Computed values

rosiaite-type CaO$_{6}$Sb$_{2}$, -1.5% (0001) biaxial strain
functional: PBEsol
remark: without LO-TO splitting
highest zone-center phonon: 649 cm⁻¹

cubic GePtSn in F$\bar{4}$3m, no. 216
functional: PBEsol
elastic constant C44: 13.76 GPa
Drude plasma energy (mean over directions): 5.909 eV
resistivity times mean free path, ρλ (mean over directions): 12.60 10⁻¹⁶ Ω m²
Poisson's ratio (Hill average): 0.429
longitudinal speed of sound in a polycrystal: 3.648 km/s
transverse speed of sound in a polycrystal: 1.285 km/s

hexagonal AlC$_{2}$Hf$_{4}$Si in P$\bar{6}$m2, no. 187
functional: PBEsol
phonon-limited resistivity at 300 K: 25.4 μΩ cm

NiCo5 in P2/m
functional: EAM (force field)
lowest optical phonon at the zone centre (negative if imaginary): 112.2 cm⁻¹

cubic Ba$_{2}$IrO$_{6}$Pd in Fm$\bar{3}$m, no. 225
functional: PET-OMat-S (machine-learned potential)
remark: not the ground state
longitudinal speed of sound in a polycrystal: 4.345 km/s
transverse speed of sound in a polycrystal: 1.667 km/s
elastic Debye temperature: 232.6 K

Rh3CuIn4 in P4/mmm
functional: MACE-MPA-0 (machine-learned potential)
remark: without LO-TO splitting
highest zone-center phonon: 169 cm⁻¹

trigonal PtS$_{4}$Se$_{2}$Ti$_{2}$ in P3m1, no. 156
functional: rVV10
elastic constant C33: 39.54 GPa
elastic constant C44: 13.39 GPa
Poisson's ratio (Hill average): 0.253

tetragonal CuPdZn$_{2}$ in P4/mmm, no. 123
functional: PBEsol
formation energy: -0.33 eV per atom

tetragonal Au$_{2}$HfZr in P4mm, no. 99
functional: r2SCAN
density of states within about 0.2 eV of the Fermi level: 0.488 states/eV per atom
mean Fermi velocity: 4.816 10⁵ m/s
Drude plasma energy (mean over directions): 4.364 eV
Drude plasma energy (in the basal plane): 4.641 eV
Drude plasma energy (along c): 3.748 eV
resistivity times mean free path, ρλ (mean over directions): 14.76 10⁻¹⁶ Ω m²

tetragonal Sb$_{2}$V in I4/mcm, no. 140
functional: PBEsol+DMFT
largest lasting moment of a d shell in the paramagnet: 0.502 μB
largest instantaneous moment of a d shell: 1.952 μB
mass enhancement of the quasiparticles: 1.412

YZrTi2P2 in I4mm
functional: HSE06
density of states within about 0.2 eV of the Fermi level: 0.505 states/eV per atom

monoclinic Mg$_{2}$OS$_{3}$ in P2$_{1}$, no. 4
functional: r²SCAN+D3(BJ)-ATM
hole mass (harmonic mean over directions): 1.052 m_e
highest zone-centre vibration of the computed cell: 633.6 cm⁻¹
energy of mixing from MgO2 and MgS2 in the Pa-3 structure: 48.84 meV/atom

tetragonal AgRhSr$_{2}$ in P4/mmm, no. 123
functional: r2SCAN
density: 6.118 g/cm³
mean distance to the nearest neighbour: 3.186 Å
lattice constant a: 3.647 Å
lattice constant c: 7.875 Å
mean distance from the Rh site to its 8 nearest neighbours: 3.123 Å

orthorhombic AlO$_{3}$Sc in Pmn2$_{1}$, no. 31
functional: PBEsol
remark: without LO-TO splitting
highest zone-center phonon: 1042 cm⁻¹

Sc2AuGa3 in P3m1
functional: PET-OMat-S (machine-learned potential)
shear modulus (Hill average): 50.46 GPa
Young's modulus (Hill average): 126.9 GPa
elastic constant C11: 164.6 GPa
elastic constant C12: 78.25 GPa
elastic constant C13: 47.34 GPa
elastic constant C33: 125.1 GPa

MgCdS2 in P-4m2, -3.6% biaxial strain in the (001) plane
functional: TPSS
volume: 23.9 Å³ per atom

cubic IrScSn in F$\bar{4}$3m, no. 216
functional: LDA
formation energy: -0.72 eV per atom

tetragonal Mo$_{2}$NbV in P4/mmm, no. 123
functional: mBEEF
volume: 15.3 Å³ per atom

zinc-blende CdS in F-43m, +1% uniaxial strain along [110]
functional: r2SCAN
calculated smallest direct gap: 1.500 eV
measured: unstrained CdS (sphalerite, F-43m): band gap 2.42 eV (298 K)

orthorhombic CoGe$_{2}$ in Pnnm, no. 58
functional: r2SCAN
calculated band gap: 0.00 eV
measured: CoGe2 (phase not stated): band gap 0 eV (metallic, no gap)

cubic NbO in Pm$\bar{3}$m, no. 221, -0.5% [111] uniaxial strain
functional: r2SCAN
resistivity times mean free path, ρλ (along c): 11.08 10⁻¹⁶ Ω m²
energy relative to the unstrained cell: 0.308 meV/atom
uniaxial stress, positive in tension: -1.577 GPa

rhombohedral CoNiSe$_{2}$ in R$\bar{3}$m, no. 166
functional: PBEsol+SOC
magnetic moment: 0.15 μB per atom

hexagonal BaCuNiSi in P$\bar{6}$m2, no. 187
functional: PBEsol
remark: without LO-TO splitting
highest zone-center phonon: 349 cm⁻¹

hexagonal CCaCsFO$_{3}$ in P$\bar{6}$m2, no. 187, keeping the CsSrCO$_{3}$F lattice
functional: r²SCAN+D4
lowest optical phonon at the zone centre (negative if imaginary): -136.5 cm⁻¹
mean electronic relative permittivity: 2.439
long-wavelength refractive index (mean over directions): 1.562
birefringence (extraordinary less ordinary index): -0.106